Calculated properties

PBEsol gives MgCdZn₂O₄ [P3m1] (-3% axial strain along [1-100] at fixed cross-section) a mean nearest-neighbour (NN) spacing of 1.973 Å, a d_min(Mg–first shell) of 1.939 Å and a distance from Mg to its farthest first-shell neighbor of 1.973 Å.
PBE gives MoWO₆ [P4mm] (uniaxial strain ε = -1.2% along [110]) (remark: doubtful: the cells may differ in a second way, such as a distortion that only some of them made, so their differences needn't come from the stated change) a mean nearest-neighbour (NN) spacing of 1.811 Å and a distance from O to its farthest first-shell neighbor of 1.921 Å.
PBE predicts that PtSi [Pm-3m] (lattice parameters set to CoSi values) has a mean nearest-neighbour (NN) spacing of 2.413 Å and a Pt-site bond length averaged over the 8 nearest neighbours of 2.413 Å.
r²SCAN predicts that a sheet of GaTe has a mean nearest-neighbour (NN) spacing of 2.555 Å, a geometric thickness (center to center of the outermost atoms) of 4.954 Å, a lattice constant a of 4.085 Å and a Te-site bond length averaged over the 3 nearest neighbours of 2.673 Å.
r²SCAN predicts that klockmannite CuSe [P6₃/mmc] ((0001) plane strained biaxially by +1.5%, remaining dimensions unchanged) has a mean nearest-neighbour (NN) spacing of 2.390 Å, a d_min(Se–first shell) of 2.336 Å and a distance from Se to its farthest first-shell neighbor of 2.483 Å.
LDA predicts that CdIn₂GeO₆ [P-6m2] (lattice parameters set to CuIn₂GeO₆ values) has a mean nearest-neighbour (NN) spacing of 1.929 Å and a Cd-site bond length averaged over the 5 nearest neighbours of 2.060 Å.
PBE predicts that TaNbMo₂Co₁₂ [P-6m2] ((0001) plane strained biaxially by +1%, remaining dimensions unchanged) has a mean nearest-neighbour (NN) spacing of 2.507 Å, a d_min(Ta–first shell) of 2.592 Å and a distance from Ta to its farthest first-shell neighbor of 2.593 Å.
r²SCAN predicts that TiMoCo₆ [P-6m2] ((0001) plane strained biaxially by +2.4%, remaining dimensions unchanged) has a mean nearest-neighbour (NN) spacing of 2.482 Å, a d_min(Mo–first shell) of 2.546 Å and a distance from Mo to its farthest first-shell neighbor of 2.579 Å.
PBEsol gives a two-dimensional crystal of GeBi₂Te₄ (biaxial strain ε∥ = -1%) a mean nearest-neighbour (NN) spacing of 2.989 Å, a geometric thickness (center to center of the outermost atoms) of 11.22 Å, a d_min(Ge–first shell) of 2.801 Å and a distance from Ge to its farthest first-shell neighbor of 2.801 Å.
PBE gives HfZr₂SiS₈ [P-4m2] (lattice parameters set to HfZr₂TiS₈ values) a mean nearest-neighbour (NN) spacing of 2.488 Å and a Si-site bond length averaged over the 4 nearest neighbours of 2.442 Å.
PBE gives cubic perovskite AgTaO₃ (lattice parameters set to KTaO₃ values) a mean nearest-neighbour (NN) spacing of 2.176 Å and an Ag-site bond length averaged over the 12 nearest neighbours of 2.842 Å.
PBEsol gives Ni₄GeSi₃ [R3] (shear strain of +3.6% between the [11-20] and [0001] directions) a mean nearest-neighbour (NN) spacing of 2.350 Å, a d_min(Si–first shell) of 2.324 Å and a distance from Si to its farthest first-shell neighbor of 2.890 Å.
r²SCAN predicts that Mg₂ZnO₃ [P-3m1] (+1.6% axial strain along [1-100] at fixed cross-section) has a mean nearest-neighbour (NN) spacing of 2.108 Å, a d_min(Zn–first shell) of 2.141 Å and a distance from Zn to its farthest first-shell neighbor of 2.160 Å.
PBEsol gives Sn4S5Se3 [Cm] (-3% biaxial strain in the (001) plane, other dimensions held) a mean nearest-neighbour (NN) spacing of 2.586 Å, a d_min(Sn–first shell) of 2.552 Å and a distance from Sn to its farthest first-shell neighbor of 2.684 Å.
PBEsol predicts that SrGa₂ZrO₆ [R32] (lattice parameters set to SrAl₂ZrO₆ values) has a mean nearest-neighbour (NN) spacing of 1.958 Å and a Ga-site bond length averaged over the 6 nearest neighbours of 1.917 Å.
PBE gives Sr₂MgReO₆ [Fm-3m] (shear strain of +6.75% between the [001] and [110] directions) a mean nearest-neighbour (NN) spacing of 2.098 Å, a d_min(Re–first shell) of 1.923 Å and a distance from Re to its farthest first-shell neighbor of 1.924 Å.
r²SCAN predicts that BaHfGe₂Cl [Cc] (+2.4% axial strain along [100] at fixed cross-section) has a mean nearest-neighbour (NN) spacing of 2.713 Å, a d_min(Cl–first shell) of 2.638 Å and a distance from Cl to its farthest first-shell neighbor of 2.655 Å.
LDA gives YCdInO₄ [R3m] (lattice parameters set to ScCdInO₄ values) a mean nearest-neighbour (NN) spacing of 2.089 Å and an Y-site bond length averaged over the 5 nearest neighbours of 2.082 Å.
PBEsol predicts that a two-dimensional crystal of Ti₂Pt₂S₄Te₃Se (lattice parameters set to Sn₂Pt₂S₄Te₃Se values) has a mean nearest-neighbour (NN) spacing of 2.471 Å, a geometric thickness (center to center of the outermost atoms) of 3.437 Å and a Ti-site bond length averaged over the 6 nearest neighbours of 2.648 Å.
PBEsol gives HfVSiGe [Pmm2] (lattice parameters set to TiVSiGe values) a mean nearest-neighbour (NN) spacing of 2.549 Å and a Hf-site bond length averaged over the 12 nearest neighbours of 2.797 Å.
PBE gives a two-dimensional crystal of TaTe₂ a mean nearest-neighbour (NN) spacing of 2.805 Å, a geometric thickness (center to center of the outermost atoms) of 3.657 Å, a lattice constant a of 3.685 Å and a Te-site bond length averaged over the 3 nearest neighbours of 2.805 Å.
PBE gives WSiC₂ [P6₃mc] ((10-10) plane strained biaxially by -3.6%, remaining dimensions unchanged) a mean nearest-neighbour (NN) spacing of 1.888 Å, a d_min(Si–first shell) of 1.836 Å and a distance from Si to its farthest first-shell neighbor of 1.884 Å.
r²SCAN predicts that In₄GaAs₅ [Imm2] (shear strain of +2.25% between the [010] and [100] directions) has a mean nearest-neighbour (NN) spacing of 2.570 Å, a d_min(Ga–first shell) of 2.463 Å and a distance from Ga to its farthest first-shell neighbor of 2.521 Å.
PBEsol gives a two-dimensional crystal of Hf₂TaS₂Se₄ (biaxial strain ε∥ = -0.75%) a mean nearest-neighbour (NN) spacing of 2.553 Å, a geometric thickness (center to center of the outermost atoms) of 3.287 Å, a d_min(Ta–first shell) of 2.458 Å and a distance from Ta to its farthest first-shell neighbor of 2.599 Å.